Computed values

At the DFT-r2SCAN level, rhombohedral PdTi₁₅S₃₂ (No. 160) shows a total magnetic moment per atom of 0.00 μB per atom.
According to DFT-r2SCAN, triclinic Ni₅Rh₆ (No. 2) has a total magnetic moment per atom of 0.75 μB per atom.
At the r2SCAN+rVV10 level, LaAuO (P4/nmm) shows a total magnetic moment per atom of 0.00 μB per atom.
According to DFT-r2SCAN, Au6CdIn (Amm2) has a total magnetic moment per atom of 0.00 μB per atom.